We ran ωB97X-D3(BJ) on the gas-phase protolysis NbH3Cp2 + HI → NbH3CpI + CpH and found that its Nb-I distance (new bond in the first product) is 2.63 Å, its Nb-I Mayer bond order (new bond in the first product) is 1.05, its Hirshfeld charge on the Nb in the first product is 0.45 e, its H-C distance (new bond in the second product) is 1.11 Å and its H-C Mayer bond order (new bond in the second product) is 0.92.